Simulation summary

1. Sn4Ge7Pb in P3m1: PET-OMat-S (machine-learned potential) bulk modulus K 43 GPa
2. Ta3MoW4 in P4/mmm: HSE06 hybrid DFT bulk modulus K 277 GPa